Computed values

K3ZrNb2O9 in P-3m1, neutral N interstitial (N_{i}), 30-atom cell by DFT (PBEsol) (remark: doubtful: the average over energy may be far from the value at the Fermi level itself, and can even change the other way) → density of states within about 0.4 eV of the Fermi level 0.107 states/eV per atom